DFT results

tetragonal barium tungstate, gap: own, wavelength: 2000, height: 400 by MPB, on r2SCAN -> minimum pitch between two waveguides at 2000 nm 3272 nm